Computed values

Compound & Space group & Case & Method & Result \\
\hline
WRu₂Cu & Pmmm & - & DFT (PBEsol) & density of states within about 0.2 eV of the Fermi level 0.546 states/eV per atom; mean Fermi velocity 3.590 10⁵ m/s; shear modulus (Hill average) 108.8 GPa; Young's modulus (Hill average) 290.1 GPa; Drude plasma energy (mean over directions) 4.080 eV; Drude plasma energy (in the basal plane) 4.559 eV \\
CsYRuH₆ & F4̄3m & - & DFT (r2SCAN) & lowest optical phonon at the zone centre (negative if imaginary) -168.0 cm⁻¹; mean electronic relative permittivity 5.155; long-wavelength refractive index (mean over directions) 2.271; birefringence (extraordinary less ordinary index) 0.000 \\
GaAl₂N₃ & P3̄m1 & - & PBEsol on HSE06 bands + spin-orbit coupling & electron mobility at 300 K (mean over directions) 521.8 cm²/(V s); electron mobility at 300 K (in the basal plane) 505.8 cm²/(V s); electron mobility at 300 K (along c) 553.9 cm²/(V s); hole mobility at 300 K (mean over directions) 32.69 cm²/(V s); hole mobility at 300 K (in the basal plane) 33.32 cm²/(V s); hole mobility at 300 K (along c) 31.43 cm²/(V s) \\
Hf3MoZr2C2N4 & Amm2 & - & DFT (r2SCAN) & net moment 0.11 μB per atom \\
Ag₂B & P6₃/mmc & - & DFT (PBEsol) & elastic constant C33 191.8 GPa; elastic constant C44 58.70 GPa; Drude plasma energy (mean over directions) 7.188 eV; Drude plasma energy (in the basal plane) 6.777 eV; Drude plasma energy (along c) 7.946 eV; resistivity times mean free path, ρλ (mean over directions) 8.761 10⁻¹⁶ Ω m² \\
AgCuBr6 & P312 & - & DFT (PBEsol) & lowest optical phonon at the zone centre (negative if imaginary) 51.08 cm⁻¹ \\
ScAuIn & F4̄3m & - & LAK & density of states within about 0.2 eV of the Fermi level 1.038 states/eV per atom; mean Fermi velocity 2.963 10⁵ m/s \\
BaSrIr4Ge4 & Cmmm & on the lattice of SrCaIr4Ge4 & r2SCAN+SOC & density of states within about 0.2 eV of the Fermi level 0.260 states/eV per atom \\
HfZrNi₂ & Amm2 & - & vdW-DF-cx & volume 16.0 Å³ per atom \\
LiTlCd₂F₄Cl₂ & I4mm & at 1 GPa & RS-DDH+SOC & theoretical smallest direct gap 5.785 eV \\
LiCaYF6 & P3 & - & HISS & lowest optical phonon at the zone centre (negative if imaginary) 125.5 cm⁻¹ \\
Cu₂CdSiSSe₃ & Cm & uniaxial strain ∥ [100]: +0.8% & DFT (PBEsol) & volume 21.1 Å³ per atom \\